With SCAN+rVV10, we obtain for monoclinic Mo<sub>3</sub>Re<sub>2</sub>V<sub>2</sub> (C2/m) a density of states N(E) averaged over approximately E<sub>F</sub> ± 0.2 eV of 0.554 states/eV per atom.
Calculations on rhombohedral NiMo<sub>2</sub>W (R-3m) with r2SCAN meta-GGA yield a density of states N(E) averaged over approximately E<sub>F</sub> ± 0.2 eV of 0.874 states/eV per atom and an average band velocity magnitude at E<sub>F</sub> of 4.452 10⁵ m/s.
With DFT-LDA, we obtain for hexagonal Ni<sub>7</sub>Pt (P-6m2) ((0001)-plane biaxial strain: +2.4%) a density of states N(E) averaged over approximately E<sub>F</sub> ± 0.2 eV of 2.026 states/eV per atom, a spin polarization around the Fermi energy of -80.48 % and a largest on-site spin moment of 0.681 μ_B.
With HSE06 hybrid DFT, we obtain for Zr6C3N (C2) a density of states N(E) averaged over approximately E<sub>F</sub> ± 0.2 eV of 0.364 states/eV per atom.
Calculations on orthorhombic CuAg<sub>9</sub> (Pmmm) with MGGAC (remark: doubtful: the k-mesh, or the interpolation on it, may be too coarse) yield a density of states N(E) averaged over approximately E<sub>F</sub> ± 0.2 eV of 0.245 states/eV per atom.
With GGA-PBEsol, we obtain for rhombohedral CrMn<sub>2</sub>ZnO<sub>6</sub> (R3) ((0001)-plane biaxial strain: +0.75%) (remark: doubtful: the average over energy may be far from the value at the Fermi level itself, and can even change the other way) a density of states N(E) averaged over approximately E<sub>F</sub> ± 0.2 eV of 0.264 states/eV per atom and a spin polarization around the Fermi energy of 94.63 %.
Calculations on monoclinic W<sub>2</sub>Cr<sub>3</sub> (C2/m) with BEEF-vdW yield a density of states N(E) averaged over approximately E<sub>F</sub> ± 0.2 eV of 0.689 states/eV per atom.
With r²SCAN+rVV10, we obtain for cubic hydrogen chloride (Pm-3m) (1.5 GPa) a density of states N(E) averaged over approximately E<sub>F</sub> ± 0.2 eV of 0.834 states/eV per atom, an average band velocity magnitude at E<sub>F</sub> of 4.188 10⁵ m/s and a relative enthalpy ΔH vs. the Pnma polymorph of 1846 meV/atom.
Calculations on trigonal Ta<sub>3</sub>TiC<sub>2</sub>Pb<sub>2</sub> (P3m1) with rMS-RPBEl yield a density of states N(E) averaged over approximately E<sub>F</sub> ± 0.2 eV of 0.436 states/eV per atom.
Calculations on D022 zirconium trialuminide with OFR2 yield a density of states N(E) averaged over approximately E<sub>F</sub> ± 0.2 eV of 0.340 states/eV per atom and an average band velocity magnitude at E<sub>F</sub> of 6.004 10⁵ m/s.
Calculations on cubic Zn<sub>7</sub>Ni (Fm-3m) with GGA-PBEsol yield a density of states N(E) averaged over approximately E<sub>F</sub> ± 0.2 eV of 0.256 states/eV per atom.
With LDA (VWN), we obtain for hexagonal PtMoTe<sub>4</sub> (P-6m2) a density of states N(E) averaged over approximately E<sub>F</sub> ± 0.2 eV of 0.472 states/eV per atom.
With r2SCAN meta-GGA, we obtain for hexagonal AlW<sub>2</sub>C (P6<sub>3</sub>/mmc) (sheared by +1.12% between the [11-20] and [0001] axes) a density of states N(E) averaged over approximately E<sub>F</sub> ± 0.2 eV of 0.601 states/eV per atom, an E<sub>strain</sub> of 0.730 meV/atom and a shear stress component of 1.588 GPa.
Calculations on tetragonal Zn<sub>5</sub>Zr<sub>4</sub>Hf (P4/mmm) (under uniaxial strain of +0.8% in the [100] direction) with vdW-DF yield a density of states N(E) averaged over approximately E<sub>F</sub> ± 0.2 eV of 0.302 states/eV per atom.
Calculations on tetragonal AlSnFe (I4mm) (lattice fixed to that of FeGaAl) with GGA-PBEsol yield a density of states N(E) averaged over approximately E<sub>F</sub> ± 0.2 eV of 0.476 states/eV per atom, an average band velocity magnitude at E<sub>F</sub> of 2.902 10⁵ m/s, a spin polarization around the Fermi energy of -22.24 % and a largest on-site spin moment of 0.822 μ_B.
With DFT-LDA, we obtain for tetragonal Al<sub>2</sub>Zn<sub>5</sub>Ca<sub>2</sub> (P4/mmm) (remark: doubtful) a density of states N(E) averaged over approximately E<sub>F</sub> ± 0.2 eV of 0.403 states/eV per atom.
With TM, we obtain for hexagonal Ni<sub>3</sub>PdSi<sub>2</sub> (P-6m2) a density of states N(E) averaged over approximately E<sub>F</sub> ± 0.2 eV of 0.578 states/eV per atom.
With optB88-vdW, we obtain for ZnPbSi4N2 (P-6m2) (on the lattice of ZnPbGe4N2) a density of states N(E) averaged over approximately E<sub>F</sub> ± 0.2 eV of 0.357 states/eV per atom.
Calculations on Ni5Si (P-62m) with mBEEF yield a density of states N(E) averaged over approximately E<sub>F</sub> ± 0.2 eV of 1.189 states/eV per atom.
Calculations on Ti2Ir3CuSi4 (P-4m2) (on the lattice of Zr2Ir3CuSi4) with GGA-PBEsol yield a density of states N(E) averaged over approximately E<sub>F</sub> ± 0.2 eV of 0.560 states/eV per atom, an elastic stiffness coefficient c<sub>11</sub> of 186.4 GPa, an elastic stiffness coefficient c<sub>12</sub> of 110.5 GPa, an elastic stiffness coefficient c<sub>13</sub> of 181.4 GPa, an elastic stiffness coefficient c<sub>33</sub> of 168.3 GPa and an elastic stiffness coefficient c<sub>44</sub> of 36.79 GPa.
With HSE06 hybrid DFT, we obtain for hexagonal Ga<sub>3</sub>PdAgRhY<sub>3</sub> (P-6) (under uniaxial strain of -0.75% in the [11-20] direction) a density of states N(E) averaged over approximately E<sub>F</sub> ± 0.2 eV of 0.663 states/eV per atom, an E<sub>strain</sub> of 0.534 meV/atom and a σ (uniaxial, tension positive) of -0.365 GPa.
Calculations on Cd2Si (Fm-3m) with LAK yield a density of states N(E) averaged over approximately E<sub>F</sub> ± 0.2 eV of 0.168 states/eV per atom and an average band velocity magnitude at E<sub>F</sub> of 8.248 10⁵ m/s.
Calculations on rhombohedral Al<sub>4</sub>AgNi<sub>2</sub> (R3m) with HSE06 hybrid DFT yield a density of states N(E) averaged over approximately E<sub>F</sub> ± 0.2 eV of 0.328 states/eV per atom.
With DFT-LDA, we obtain for K2IrF6 (P-3m1) a density of states N(E) averaged over approximately E<sub>F</sub> ± 0.2 eV of 0.803 states/eV per atom, a spin polarization around the Fermi energy of -95.39 % and a largest on-site spin moment of 0.482 μ_B.
With GGA-PBEsol, we obtain for SrPtSi3 (I4mm) a density of states N(E) averaged over approximately E<sub>F</sub> ± 0.2 eV of 0.290 states/eV per atom, a VRH shear modulus G of 57.82 GPa, a polycrystalline Young's modulus (Hill) of 147.2 GPa, an elastic stiffness coefficient c<sub>11</sub> of 174.2 GPa, an elastic stiffness coefficient c<sub>12</sub> of 62.55 GPa and an elastic stiffness coefficient c<sub>13</sub> of 78.27 GPa.
With OFR2, we obtain for orthorhombic Pb<sub>3</sub>Si<sub>2</sub>C<sub>3</sub> (Fmm2) a density of states N(E) averaged over approximately E<sub>F</sub> ± 0.2 eV of 0.539 states/eV per atom.
Calculations on alpha-tungsten carbide (+2.4% uniaxial deformation along [1-100], cell otherwise fixed) with DFT-LDA yield a density of states N(E) averaged over approximately E<sub>F</sub> ± 0.2 eV of 0.156 states/eV per atom, an average band velocity magnitude at E<sub>F</sub> of 5.337 10⁵ m/s, an E<sub>strain</sub> of 12.91 meV/atom and a σ (uniaxial, tension positive) of 16.85 GPa.
With r²SCAN+SOC, we obtain for orthorhombic CuMo (Pmma) (lattice fixed to that of MoIr) a density of states N(E) averaged over approximately E<sub>F</sub> ± 0.2 eV of 0.710 states/eV per atom and an average band velocity magnitude at E<sub>F</sub> of 3.945 10⁵ m/s.
With r2SCAN meta-GGA, we obtain for tetragonal Bi<sub>5</sub>CN<sub>4</sub> (I4/m) (remark: doubtful: it relaxed to a cell whose proportions differ from the given one's by over 8%) a density of states N(E) averaged over approximately E<sub>F</sub> ± 0.2 eV of 0.118 states/eV per atom.
Calculations on trigonal In<sub>2</sub>Au<sub>3</sub>PdCa<sub>2</sub> (P3m1) with optB88-vdW yield a density of states N(E) averaged over approximately E<sub>F</sub> ± 0.2 eV of 0.477 states/eV per atom.
With revTPSS, we obtain for rhombohedral Ru<sub>4</sub>Ag<sub>3</sub> (R-3m) ((0001)-plane biaxial strain: +2%) a density of states N(E) averaged over approximately E<sub>F</sub> ± 0.2 eV of 0.989 states/eV per atom.
Calculations on hexagonal NiNbAs (P-62m) with PBEsol+SOC yield a density of states N(E) averaged over approximately E<sub>F</sub> ± 0.2 eV of 0.644 states/eV per atom.